First-principles data

Y-site Hf in cubic Y₂O₃ (on the Y site with 6 O neighbours at a mean 2.28 Å, net spin 0 μB at charge +1 and 1 μB at charge 0, in a metastable form at charge +1) was studied in DD-r²SCAN (remark: from an extrapolated curve; such barriers missed their lab check, and real ones can be far lower), where its classical electron trapping barrier from configuration-coordinate potential energy curves, defect charge +1 before capture equals 0.04 eV and its electron capture barrier from Marcus theory (initial charge state +1) equals 0.04 eV.
Within ωB97X-D3(BJ), the transition state for gas-phase ligand exchange between GaH₂F and SiH₄ to give GaH₃ and SiH₃F (singlet path) is found to have a magnitude of the imaginary wavenumber of 310 1/cm, a r(Ga–Si) for the extra bond linking the two reactants of 2.81 Å, a Ga–Si Mayer BO (additional inter-reactant bond) of 0.20 and a Hirshfeld charge of the first reactant fragment of 0.01 e.
Within r²SCAN+rVV10//rev-vdW-DF2, C₂H₄ on Hf/N-terminated HfN(100) (remark: the same calculation in rev-vdW-DF2 missed its lab check) is found to have a surface binding energy of the adsorbate, E_b (negative if bound) of -1.46 eV and a formation energy w.r.t. CH₄(g) + H₂(g) of 1.16 eV.
a short-circuited Mo(110)/wurtzite Al₀.₆₇Sc₀.₃₃N(0001)/Mo(110) capacitor (8 cation planes thick, ordered alloy with zigzag chains of the rarer cation, bcc Mo strained to fit the film, single domain, with Mg in place of all the outermost cations at its top interface, polarized toward the top interface, at the interface that the polarization points away from) was studied in r²SCAN+rVV10 (remark: not checked against measurements; an interface reacted), where its areal density of Sc(film)–Mo(electrode) contacts equals 15.7 per nm², its length of the shortest contact between scandium in the film and molybdenum in the electrode equals 2.74 Å and its mean contact distance between the film's scandium and the electrode's molybdenum atoms equals 3.28 Å.
Within DFT-r2SCAN, an O atom (bonded to 4 In; 3.31 Å from the defect) at an O vacancy (charge +2; the missing O was bonded to 3 In; nearest metals In at 2.2 Å, In at 2.3 Å, In at 2.5 Å, In at 3.4 Å and In at 3.4 Å) in amorphous In-Ga oxide (In:Ga = 2:1) (remark: such values missed their lab check; a learned potential made the glass; the sign means little, as η is near 1) is found to have a ¹⁷O quadrupolar coupling constant C_Q of 2.94 MHz and an electric field gradient asymmetry parameter of 0.96.
Ga-site Zn paired with O-site F in beta-Ga₂O₃ in C2/m, #12 (charge +1, spin 1/2, on the Ga site with 4 O at a mean 1.84 Å and the O site with 3 Ga at a mean 1.91 Å, about C1 symmetry) was studied in DFT-HSE06, where its total net spin on fluorine atoms equals 0.00 electrons, its total net spin on gallium atoms equals -0.02 electrons, its total net spin on oxygen atoms equals 1.02 electrons and its total net spin on zinc atoms equals 0.00 electrons.
an O vacancy with added 2 F near the interface of Si4O5N2 on Si(001) (0.6 Å into the amorphous Si4O5N2 from interface 1) was studied in DFT-HSE06 (remark: one site in one model; its depth differs with its charge; not checked against measurements), where its reaction energy ΔE for passivation with a reservoir of F₂ molecules (Fermi level in the middle of the silicon band gap, negative when exothermic) equals -9.69 eV and its passivation reaction energy (negative if exothermic) from 2 HF, releasing H2 (Fermi level at mid-gap of Si) equals -3.88 eV.
Within RPBE on r²SCAN geometries, dissolved Cd in Ni2Si in Pnma (rich limits set by the pure elements or spontaneous vacancies, ignoring other compounds) (remark: the same calculation in r2SCAN missed its lab check) is found to have an equilibrium activation energy for diffusion by the Ni vacancy mechanism, relative to its most stable site (Ni-rich limit) of 4.09 eV and an equilibrium activation energy for diffusion by the Ni vacancy mechanism, relative to its most stable site (Si-rich limit) of 1.29 eV.
the gas-phase protolysis MoI4 + H2O2 → Mo(OOH)I3 + HI was studied in transition-state theory with Eckart tunneling on PW6B95-D3(BJ)//ωB97X-D3(BJ) (remark: the same calculation in ωB97M-V missed its lab check on rates), where its log10 of the bimolecular rate constant in cm³/(molecule·s) at 100 °C (high-pressure limit) equals -18.9, its log10 of the bimolecular rate constant in cm³/(molecule·s) at 200 °C (high-pressure limit) equals -17.9, its log10 of the bimolecular rate constant in cm³/(molecule·s) at 300 °C (high-pressure limit) equals -17.2 and its log10 of the bimolecular rate constant in cm³/(molecule·s) at 400 °C (high-pressure limit) equals -16.6.
Within HSE06 on r²SCAN geometries, a Ga atom (bonded to 4 O; to 5 O without the defect; 2.42 Å from the defect) at an O vacancy (charge +2; the missing O was bonded to 3 Ga and 1 Zn; nearest metals Zn at 2.3 Å, Ga at 2.4 Å, Ga at 2.5 Å, Ga at 2.6 Å and Ga at 3.2 Å) in amorphous GaZnO_x (Ga/Zn = 5/1) (remark: such values missed their lab check; a learned potential made the glass; includes a lasting rearrangement of the glass) is found to have a nuclear quadrupole coupling constant C_Q of ⁷¹Ga of 26.0 MHz.
solid Ti(C4H12AsClN2)(NMe2)Cl3 (C4H12AsClN2 has SMILES CN(C)[As](Cl)N(C)C) (molecular crystal, space group P21/c, 4 formula units per primitive cell) was studied in rev-vdW-DF2, where its wavenumber of the softest optical mode at Γ equals 19 1/cm.
Within DFT-r2SCAN, N-site C paired with N-site C in β-Si₃N₄ (in its lowest form at each charge) (remark: the pair may not be bound; not checked against measurements) is found to have a lowest principal value of the force dipole tensor at defect charge q = -2, Fermi level at the top of the valence band (positive when it dilates the crystal) of 1.8 eV, a median eigenvalue of P_ij for q = -2 and E_F = E_v (positive = lattice expansion) of 17.2 eV and a largest principal elastic dipole component, q = -2, Fermi level referenced to and set at the VBM (positive sign for lattice dilation) of 18.4 eV.
the surface reaction BH₃(ads) + F(ads) → BH₂(ads) + HF(ads) on Ir(211) bearing 12.8 preadsorbed F per nm² (1.09 nm² cell) was studied in rev-vdW-DF2 (remark: the layer rearranges into a higher form than its reference, and a lower one may exist), where its r(B···H) of the scissile bond in the transition structure equals 2.15 Å, its H-F bond length in the transition state (forming bond) equals 1.37 Å, its TS imaginary mode frequency with a frozen slab (absolute value) equals 886 1/cm, its q_Bader(ads) at the TS equals 0.13 e and its ZPE correction to E_a,fwd equals -0.08 eV.
A C atom (bonded to H, O and 2 C) of intact adsorbed AlMe2(OiPr) on OH/4H-SiC(0001) (1 OH on every top-layer Si) (coverage 1.02 per nm²) was studied in PBEsol ΔSCF on r²SCAN+rVV10 geometries (remark: its lab check passed, but had no case like this; an idealized termination), where its C 1s BE (vs. E_vac of the adsorbate-free surface, one-point calibration to experiment) equals 291.23 eV and its XPS chemical shift of C 1s from the substrate component equals 3.36 eV.
A surface Cl atom (bonded to Si of the adsorbate; 0.1 Å below the adsorbate-free surface's top heavy atom) beside reacted SiCl2 (turned into Cl3Si (with Cl from the slab, on Si)) on Si(100)-(2×1):Cl with Cl–Si–Si–Cl dimers (coverage 0.85 per nm²) was studied in r²SCAN ΔSCF on r²SCAN+rVV10 geometries (remark: its lab check passed, but had no case like this; other products may be lower), where its Cl 2p3/2 BE (vs. E_vac of the adsorbate-free surface, one-point calibration to experiment) equals 204.86 eV.
Within DFT-r2SCAN, an O atom (bonded to 2 In and 2 Zn at 2.00 to 2.26 Å) in amorphous oxide with a metal composition of In:Ga:Zn = 2:1:3 (defect-free, quenched sample 4) (remark: such values missed their lab check; a learned potential made the glass) is found to have a ¹⁷O quadrupolar coupling constant C_Q of 2.33 MHz and an electric field gradient asymmetry parameter of 0.48.